First-principles data

heavily doped GaAs (F-43m) with 1.56% substitution of Ga by Al ([Al] = 3.4×10²⁰ cm⁻³), periodic array of neutral dopants, at the undoped r2SCAN lattice, no spin-orbit coupling; TASK on r2SCAN geometries (remark: the same calculation in HSE06 missed its lab check); theoretical doping-induced band gap change between the host-like band edges 0.025 eV
heavily doped AlP (F-43m) with 3.12% substitution of Al by Zn ([Zn] = 7.6×10²⁰ cm⁻³), periodic array of neutral dopants, at the undoped r2SCAN lattice, no spin-orbit coupling; LAK on r2SCAN geometries (remark: the same calculation in HSE06 missed its lab check); theoretical doping-induced band gap change between the host-like band edges -0.067 eV
germanium (space group Fd-3m) substitutionally doped with beryllium to 3.4×10²⁰ atoms/cm³ (0.781 atomic percent), periodic array of neutral dopants, at the undoped r2SCAN lattice, no spin-orbit coupling, conduction band edge taken at L; LAK on r2SCAN geometries (remark: the same calculation in HSE06 missed its lab check); theoretical doping-induced band gap change between the host-like band edges -0.049 eV
2H-phase MoS2 (P63/mmc) with 4.17% Zr-for-Mo substitution (dopant concentration 7.7×10²⁰ cm⁻³), bulk layered crystal, periodic array of neutral dopants, at the undoped r2SCAN+rVV10 lattice, no spin-orbit coupling; TASK on r2SCAN+rVV10 geometries (remark: not checked against measurements; the band edge that is followed isn't the host's outermost in this method; its carriers just fill a band of the ordered array, and might be free in a random alloy); theoretical doping-induced band gap change between the host-like band edges -0.103 eV
Sn-doped cubic BN (F-43m) with 6.25% of the B sites substituted (5.3×10²¹ cm⁻³), periodic array of neutral dopants, at the undoped r2SCAN lattice, no spin-orbit coupling; LAK on r2SCAN geometries (remark: the same calculation in HSE06 missed its lab check); theoretical doping-induced band gap change between the host-like band edges -0.471 eV
2H-phase WSe2 (P63/mmc) with 2.08% Si-for-Se substitution (dopant concentration 6.7×10²⁰ cm⁻³), bulk layered crystal, periodic array of neutral dopants, at the undoped r2SCAN+rVV10 lattice, no spin-orbit coupling; LAK on r2SCAN+rVV10 geometries (remark: not checked against measurements; other states lie between the host-like edges); theoretical doping-induced band gap change between the host-like band edges 0.091 eV
In2O3:I (Ia-3, 4.17% of O sites, [I] = 1.9×10²¹ cm⁻³), periodic array of neutral dopants, at the undoped r2SCAN lattice, no spin-orbit coupling; HSE06 on r2SCAN geometries (remark: this method missed its lab check); theoretical doping-induced band gap change between the host-like band edges -0.044 eV
heavily doped InP (F-43m) with 3.12% substitution of P by Cl ([Cl] = 6.1×10²⁰ cm⁻³), periodic array of neutral dopants, at the undoped r2SCAN+rVV10 lattice, site symmetry m, no spin-orbit coupling; HSE06 on r2SCAN geometries (remark: not checked against measurements; the host is distorted throughout the cell; other states lie between the host-like edges); theoretical doping-induced band gap change between the host-like band edges 0.134 eV; theoretical bandgap from the top of the filled bands to the bottom of the empty bands in the doped cell, on the sampled k-mesh 1.268 eV
BP (space group F-43m) doped with Mg to 1.3×10²¹ cm⁻³ (3.12% substitution of B), periodic array of neutral dopants, at the undoped r2SCAN lattice, no spin-orbit coupling; TASK on r2SCAN geometries (remark: the same calculation in HSE06 missed its lab check); theoretical doping-induced band gap change between the host-like band edges -0.223 eV
AlN (space group P63mc) with 1.39% O occupancy of the N sites (6.7×10²⁰ O atoms per cm³), periodic array of neutral dopants, at the undoped r2SCAN lattice, no spin-orbit coupling; HSE06 on r2SCAN geometries (remark: this method missed its lab check; its carriers are neither clearly free nor bound); theoretical doping-induced band gap change between the host-like band edges -0.215 eV
heavily doped GaSb (F-43m) with 3.12% substitution of Sb by Ge ([Ge] = 5.5×10²⁰ cm⁻³), periodic array of neutral dopants, at the undoped r2SCAN+rVV10 lattice, no spin-orbit coupling; r2SCAN (remark: the same calculation in HSE06 missed its lab check); theoretical doping-induced band gap change between the host-like band edges -0.033 eV
GaAlAs2 (P-4m2) with S on 6.25% of the As sites (1.4×10²¹ cm⁻³), ordered alloy, periodic array of neutral dopants, at the undoped r2SCAN lattice, no spin-orbit coupling; r2SCAN (remark: the same calculation in HSE06 missed its lab check); theoretical doping-induced band gap change between the host-like band edges -0.010 eV